CoCu in P2/m
functional: MEAM (force field)
lowest optical-branch frequency at the BZ center (negative for an imaginary mode): 114.3 1/cm

ordered MgS0.5Se0.5 in P3m1, As dopant on a S site (AsS) (site 1 of 2), substitution level 1/8
functional: r²SCAN
lattice constant a: 4.144 angstrom
lattice parameter c: 13.28 angstrom
mean dopant–neighbour distance over the 4 closest atoms: 2.600 angstrom
per-atom volume change ΔV/V0: 1.419 %

ordered Ge1.5Si1.5N4 in Pm, neutral vacant N site (VN) (site 3 of 8), 28 atoms per supercell, pure elements as reference
functional: GGA-PBEsol
remark: doubtful
defect formation enthalpy ΔHf: 3.33 eV

Ni6TlAlN2 in P4/mmm
functional: GGA-PBEsol
elastic stiffness c33: 300.5 GPa
elastic stiffness c44: 51.65 GPa

ScInN2 in Pmmn
functional: SevenNet-0 (machine-learned potential)
enthalpy of formation: -0.84 eV per atom

BaSi in Cmcm
functional: PBE+D3(BJ)
average DOS within approximately ±0.2 eV of the Fermi level: 0.318 states/eV per atom

ordered Mg0.6Zn0.4O in R-3m, neutral vacant Mg site (VMg) (site 2 of 2), 40-atom host supercell
functional: r²SCAN+D3(BJ)-ATM
net spin magnetization integrated over the cell: 1.948 μB
highest spin moment of any atom: 0.173 μB

CeIr2Si2 in Cmme, Ga dopant on a Si site (GaSi) (5-fold site), substitution level 1/12
functional: LDA
average DOS within approximately ±0.4 eV of the Fermi level: 1.189 states/eV per atom
degree of spin polarisation around EF: 8.66 %
highest spin moment of any atom: 0.136 μB

CaMgHf2P4 in P4/mmm, neutral Ca on the Hf site (CaHf), 64-atom host supercell
functional: r²SCAN
mean outward displacement of first-shell atoms from the defect site: 0.141 angstrom
maximum displacement of a host atom from its unrelaxed position: 0.212 angstrom

(100)-oriented InGa2Sb3 surface in I-4m2, 6.6 Å slab
functional: r²SCAN
calculated smallest direct gap: 0.439 eV

CrBr2Cl, freestanding sheet
functional: PET-OMat-S (machine-learned potential)
enthalpy of formation: -1.10 eV per atom

zinc germanium phosphide in P-4m2
functional: GGA-PBEsol
calculated electronic gap between occupied and empty levels: 0.120 eV

Ga5AlN6 in Cm, neutral Al on the Ga site (AlGa) (site 3 of 5), 24 atoms per supercell, pure elements as reference
functional: PET-OMat-S+D3(BJ) (machine-learned potential)
defect formation enthalpy ΔHf: -1.83 eV

ordered Mg0.5Zn0.5Se in R3m, Al dopant on a Zn site (AlZn), substitution level 1/7
functional: GGA-PBE
lattice constant a: 4.184 angstrom
lattice parameter c: 20.32 angstrom
mean dopant–neighbour distance over the 4 closest atoms: 2.473 angstrom
per-atom volume change ΔV/V0: 1.749 %

WNb, slab model of the (100) surface, ~10 Å thick
functional: optB88-vdW
workfunction: 4.20 eV

Li2IrReO6 in R-3
functional: MACE-MPA-0 (machine-learned potential)
isotropic shear modulus μ (Hill approximation): 73.56 GPa
Young's modulus (Voigt–Reuss–Hill average): 190.1 GPa
elastic stiffness c11: 255.1 GPa
elastic stiffness c12: 91.84 GPa
elastic stiffness c13: 118.7 GPa
elastic stiffness c33: 205.6 GPa

bismuth tantalate in I41/amd
functional: GGA-PBEsol
enthalpy of formation: -2.09 eV per atom

ZrTi2N3 in P-3m1, Hf dopant on a Zr site (HfZr), substitution level 1/4
functional: GGA-PBE
average DOS within approximately ±0.4 eV of the Fermi level: 0.389 states/eV per atom

(110)-oriented gallium arsenide surface, 18.4 Å slab
functional: r²SCAN
valence band maximum below the vacuum level: 5.14 eV
expt.: ionisation energy 5.5 eV (zinc blende, single crystal, (110) face, cleaved in UHV)

YMn6Sn2Ge4 in P-6m2
functional: revPBE
magnetic moment per atom: 0.94 μB/atom

Pt2Mo-type VNi2 in Immm, (001) surface, 3.7 Å film
functional: MACE-MPA-0 (machine-learned potential)
surface energy σ: 2.54 J m-2

Ge5Si7 in P3m1, P substituting for Si (site 4 of 7), 1 in 21
functional: HSE03
remark: doubtful: the k-mesh, or the interpolation on it, may be too coarse
net spin magnetization integrated over the cell: 1 μB
highest spin moment of any atom: 0.044 μB

ScAlO3 in R3m, Ti substituting for Sc, 1 in 7
functional: GGA-PBEsol
lattice constant a: 3.198 angstrom
lattice parameter c: 17.47 angstrom
mean dopant–neighbour distance over the 6 closest atoms: 2.061 angstrom
per-atom volume change ΔV/V0: -0.713 %

(11-20)-oriented MgPbSeTe surface in R3m, 6.4 Å slab
functional: HSE06@PBE
calculated smallest direct gap: 1.267 eV

VTaC2 in P4/mmm
functional: PET-OMAD-S (machine-learned potential)
enthalpy of formation: -0.56 eV per atom

NiSb2 in Pnnm, (010) surface, 9.4 Å film
functional: LDA
workfunction: 4.75 eV

B2 CoAl in Pm-3m, Zn substituting for Al, 25% Zn
functional: LDA (VWN)
average DOS within approximately ±0.4 eV of the Fermi level: 0.511 states/eV per atom

ordered InAs0.25Sb0.75 in Amm2
functional: r²SCAN
volume: 33.6 Å³ per atom

Ti4Co7Ge6 in Im-3m, neutral Ge on the Co site (GeCo) (6-fold site), 34-atom host supercell
functional: MS2
remark: doubtful
average DOS within approximately ±0.4 eV of the Fermi level: 0.803 states/eV per atom

ordered Zr0.5Ti0.5O2 in C2/m
functional: PET-OMAD-S (machine-learned potential)
volume: 12.7 Å³ per atom

(11-20)-oriented HfGa surface in P-6m2, 9.4 Å slab
functional: GGA-PBEsol
workfunction: 3.25 eV

beta-WB in Cmcm, (001) surface, 10.9 Å film
functional: GGA-PBE
average DOS within approximately ±0.2 eV of the Fermi level: 0.581 states/eV per atom